Compound  Space group  Functional  Remark  Result
Ba1 Mg2 Tl1  Fm-3m  r2SCAN  -  mean Fermi velocity 8.183 10⁵ m/s
Ag  Fm-3m  PBE+D3  -  mean Fermi velocity 14.39 10⁵ m/s
Heusler FeCo2Ge  Fm-3m  PBEsol  -  mean Fermi velocity 2.659 10⁵ m/s; largest spin moment on one atom 2.742 μB
Hf1 N1  P63/mmc  rVV10  doubtful  mean Fermi velocity 4.916 10⁵ m/s